{"formula": "magnesium selenite", "sg": "Pnma", "case": "conduction-band electrons", "xc": "r2SCAN+SOC", "Seebeck coefficient at 600 K (doping 1e+18 per cm³) [μV/K]": -709, "Seebeck coefficient at 600 K (doping 1e+19 per cm³) [μV/K]": -511, "Seebeck coefficient at 600 K (doping 1e+20 per cm³) [μV/K]": -314, "Seebeck coefficient at 600 K (doping 1e+21 per cm³) [μV/K]": -129}
{"formula": "Sr6CaMg5", "sg": "Cmmm", "case": "Sr 3d core electrons, reference: strontium, in space group 225", "xc": "r²SCAN", "binding energy from the Fermi level [eV]": 133.55, "binding energy shift [eV]": -0.65, "initial state part of the shift [eV]": -0.60, "screening part of the shift [eV]": -0.05}
{"formula": "SrV2O5", "sg": "Pmmn", "xc": "r2SCAN+U", "rms displacement at 298 K (Sr, a) [Å]": 0.070, "rms displacement at 298 K (Sr, b) [Å]": 0.098, "rms displacement at 298 K (Sr, c) [Å]": 0.095, "rms displacement at 298 K (V, a) [Å]": 0.061, "rms displacement at 298 K (V, b) [Å]": 0.064, "rms displacement at 298 K (V, c) [Å]": 0.090}
{"formula": "CsAl(NH2)4", "sg": "P4/n", "xc": "r2SCAN+rVV10", "remark": "without LO-TO splitting", "highest zone-center phonon [cm-1]": 3562}